DFT results

MoPt2-type VPt2 (space group Immm), (011) surface, ending in Pt over V | r²SCAN | surface energy γ 2.5 J m⁻²
protactinium phosphide PaP2 (space group P4/nmm, no. 129), (001)-oriented surface, P termination above Pa | r²SCAN | surface energy γ 0.8 J m⁻²
Ba2Au3 intermetallic (space group Cmcm, no. 63), (010)-oriented surface, Ba termination above Au | r²SCAN | surface energy γ 0.3 J m⁻²
ilmenite-type CaSnO3 (10-14) surface, O termination above 2 O | r²SCAN | surface energy γ 1.2 J m⁻²
CF-type CaAl2O4 (101) surface, O (out of AlO) termination above half a layer of O, Al (out of AlO) and Ca | r²SCAN | surface energy γ 1.7 J m⁻²
hexagonal MgB2 (0001) surface, half a layer of Mg termination above 2 B | r²SCAN | surface energy γ 2.1 J m⁻²
rubidium selenide Rb2Se3 (space group Cmc21, no. 36), (010)-oriented surface, Rb termination above Rb and 2 Se | r2SCAN+rVV10 | surface energy γ 0.3 J m⁻²
BaAl4O7 (space group C2/c), (110) surface, ending in AlO over O | r²SCAN | surface energy γ 1.4 J m⁻²
LiLa2SbO6 (10-1) surface (space group P21/c, no. 14), O termination above O and O | r²SCAN | surface energy γ 1.3 J m⁻²
erbium iron silicide ErFe2Si2 (space group I4/mmm, no. 139), (103)-oriented surface, Fe termination above Si | r²SCAN | surface energy γ 1.7 J m⁻²
Sc2Pt3Si2 (space group Pbam), (100) surface, ending in Pt over Sc | r²SCAN | surface energy γ 1.8 J m⁻²
sodium magnesium iron hydride Na2Mg2FeH8 (space group Pbam, no. 55), (110)-oriented surface, H termination above 2 Na | r²SCAN | surface energy γ 0.5 J m⁻²
θ-Cr7Al45 (001) surface, half a layer of Al termination above Al and Al | r²SCAN | surface energy γ 1.4 J m⁻²
Mn(SO4)2 (110) surface (space group C2/m, no. 12), O termination above O and S | r2SCAN+U+rVV10 | surface energy γ 0.1 J m⁻²
BaAs2O6 (110) surface (space group C2/c, no. 15), O termination above Ba | r²SCAN | surface energy γ 0.5 J m⁻²
Sn2Se3S (space group P-1), (-111) surface, ending in 2 Se over 2 Sn | r2SCAN+rVV10 | surface energy γ 0.4 J m⁻²